DFT results

ordered Sn0.4Ge0.6Se0.4Te0.6 (space group R3m), (11-20)-oriented surface, thickness t = 4.2 Å by HISS (remark: doubtful: it includes the strain energy of another functional's geometry) => surface energy 0.16 J/m²
BaPtTeO6 (space group P312), (11-20)-oriented surface, thickness t = 7.9 Å by HSE06 (remark: doubtful: the cells may differ in a second way, such as a distortion that only some of them made, so their differences needn't come from the stated change) => surface energy 1.41 J/m²
LuPb2 (space group I4/mmm), (101)-oriented surface, thickness t = 10.9 Å by PBEsol+D3(BJ) (remark: doubtful: it includes the strain energy of another functional's geometry) => surface energy 1.17 J/m²
Sc2Fe3Si (space group P63/mmc), (10-10) surface, 4.2 Å film by SevenNet-0 (machine-learned potential) => surface energy 1.74 J/m²
tetragonal cesium perrhenate (space group I4_1/amd), (001)-oriented surface, thickness t = 11.0 Å by PBEsol => surface energy 0.12 J/m²
La3AuGa3Ge2 (space group P-62m), (10-10)-oriented surface, thickness t = 12.6 Å by PBEsol => surface energy 0.92 J/m²
Ca2CrNbO6 (space group P21/c), (010) surface, 11.0 Å film by PET-OMat-S (machine-learned potential) (remark: not the ground state) => surface energy 1.23 J/m²
RuCo2PtAl4 (space group R-3m), (11-20)-oriented surface, thickness t = 8.3 Å by HSE06 (remark: doubtful: it includes the strain energy of another functional's geometry) => surface energy 2.17 J/m²